Computed values

DFT (PBE) predicts that Zr2NiZnGe2 (Immm, no. 71) has a density of states within about 0.2 eV of the Fermi level of 0.410 states/eV per atom. r²SCAN+rVV10 gives nickel monoselenide (P4/nmm, no. 129) a density of states within about 0.2 eV of the Fermi level of 1.284 states/eV per atom and a mean Fermi velocity of 2.938 10⁵ m/s.